Simulation summary

crystal, case, theory, remark, "core-level Zn 2p3/2 binding energy (from the vacuum level of the adsorbate-free surface, calibrated to one measured line) [eV]"
hydroxyl-terminated wurtzite ZnO(0001) with bridging OH at a surface density of 5.6 nm⁻², "surface Zn atom (bonded to 4 O; 1.2 Å below the adsorbate-free surface's top heavy atom; one of 3 alike) beside the adsorbed product of the step O-H* + WF6 → O-WF5* + HF, θ = 0.92 nm⁻²", PBEsol ΔSCF on r2SCAN+rVV10 geometries, "its lab check passed, but had no case like this; the slab has an unscreened polarization field; the slab's own field lowers the top's lines by roughly 0.2 eV against the substrate's; its calibration, in a metal, may not carry over; the product may have lower forms", 1024.56
bare a-InGaZnO4, "surface Zn atom (bonded to 3 O, and to Cl of the adsorbate; 2.7 Å below the adsorbate-free surface's top heavy atom) beside intact adsorbed BCl3, θ = 0.86 nm⁻²", r2SCAN ΔSCF on r2SCAN+rVV10 geometries, "its lab check passed, but had no case like this; one small patch, and a learned potential made the glass; partly dissociated, with a bond stretched by over 18%; its calibration, in a metal, may not carry over; at best metastable, as a reacted form is lower", 1027.39